## TiGe [Cmcm]
r2SCAN results
volume: 16 Å³ per atom

## ordered Ba2In0.5Ga2.5Si [Imm2]
r2SCAN results
volume: 29 Å³ per atom

## Ru3Cu2Ag [P3m1]
PBEsol results
volume: 13 Å³ per atom

## MgAgSn [P63/mmc]
r2SCAN+SOC results
volume: 21 Å³ per atom